DFT results

At the HSEsol level, AlCr2LuO6 (space group R3, rhombohedral) shows an elastic stiffness constant C44 of 127.5 GPa, a maximum local spin moment of 2.597 μ_B, a ν (Hill average) of 0.290, an aggregate compressional wave velocity V_P of 7.502 km/s, a polycrystalline transverse sound velocity of 4.079 km/s and a Debye temperature Θ_D from the average sound velocity of 629.1 K.

At the MACE-MPA-0 (machine-learned potential) level, AuCoLa2C (space group P4/mmm, tetragonal) shows an elastic stiffness constant C44 of 14.90 GPa, a ν (Hill average) of 0.343, an aggregate compressional wave velocity V_P of 3.844 km/s, a polycrystalline transverse sound velocity of 1.879 km/s and a Debye temperature Θ_D from the average sound velocity of 228.4 K.

According to PET-OMat-S (machine-learned potential), Ni2CoGe (space group P4/mmm, tetragonal) has an elastic stiffness constant C44 of 112.8 GPa, a ν (Hill average) of 0.299, an aggregate compressional wave velocity V_P of 5.876 km/s, a polycrystalline transverse sound velocity of 3.144 km/s and a Debye temperature Θ_D from the average sound velocity of 465.8 K.

At the PET-OMat-S (machine-learned potential) level, Sn2Ni2PdRh (space group P4mm, tetragonal) shows an elastic stiffness constant C44 of 3.32 GPa and a ν (Hill average) of 0.439.

According to PET-OMat-S (machine-learned potential), GaInSb2 (space group P3m1, trigonal) has an elastic stiffness constant C44 of 17.87 GPa, a ν (Hill average) of 0.271, a hardness (Vickers, empirical estimate) of 3.165 GPa, an aggregate compressional wave velocity V_P of 3.541 km/s, a polycrystalline transverse sound velocity of 1.984 km/s and a Debye temperature Θ_D from the average sound velocity of 204.2 K.

At the SevenNet-0 (machine-learned potential) level, CdK2H4 (space group I4/mmm, tetragonal) (lattice parameters set to K2MgH4 values) shows an elastic stiffness constant C44 of 20.42 GPa, a ν (Hill average) of 0.267, an aggregate compressional wave velocity V_P of 4.176 km/s, a polycrystalline transverse sound velocity of 2.355 km/s and a Debye temperature Θ_D from the average sound velocity of 309.8 K.

According to GFN1-xTB (tight binding), In2PAs (space group R-3m, rhombohedral) has an elastic stiffness constant C44 of 18.29 GPa, a ν (Hill average) of 0.349, a hardness (Vickers, empirical estimate) of 2.514 GPa, an aggregate compressional wave velocity V_P of 3.805 km/s, a polycrystalline transverse sound velocity of 1.831 km/s and a Debye temperature Θ_D from the average sound velocity of 201.7 K.

According to PET-OMat-S (machine-learned potential), Al2Au2Cd2Sr (space group R-3m, rhombohedral) has an elastic stiffness constant C44 of 21.48 GPa, a ν (Hill average) of 0.335, an aggregate compressional wave velocity V_P of 3.280 km/s, a polycrystalline transverse sound velocity of 1.635 km/s and a Debye temperature Θ_D from the average sound velocity of 191.8 K.

At the SevenNet-l3i5 (machine-learned potential) level, RuPt (space group R-3m, rhombohedral) shows an elastic stiffness constant C44 of 66.48 GPa, a ν (Hill average) of 0.386, an aggregate compressional wave velocity V_P of 4.753 km/s, a polycrystalline transverse sound velocity of 2.046 km/s and a Debye temperature Θ_D from the average sound velocity of 280.3 K.

At the MACE-MPA-0 (machine-learned potential) level, Al2Ni2LaMg (space group P-3m1, trigonal) shows an elastic stiffness constant C44 of 30.47 GPa, a ν (Hill average) of 0.270, an aggregate compressional wave velocity V_P of 4.850 km/s, a polycrystalline transverse sound velocity of 2.723 km/s and a Debye temperature Θ_D from the average sound velocity of 340.5 K.

At the MACE-MPA-0 (machine-learned potential) level, Bi2FeBa7O2 (space group I4/mmm, tetragonal) shows an elastic stiffness constant C44 of 9.79 GPa, a ν (Hill average) of 0.276, an aggregate compressional wave velocity V_P of 2.694 km/s, a polycrystalline transverse sound velocity of 1.499 km/s and a Debye temperature Θ_D from the average sound velocity of 149.8 K.

According to r2SCAN, Al5In3As3Sb5 (space group R3m, rhombohedral) has an elastic stiffness constant C44 of 26.69 GPa, a ν (Hill average) of 0.268, a hardness (Vickers, empirical estimate) of 4.603 GPa, an aggregate compressional wave velocity V_P of 4.522 km/s, a polycrystalline transverse sound velocity of 2.547 km/s and a Debye temperature Θ_D from the average sound velocity of 274.6 K.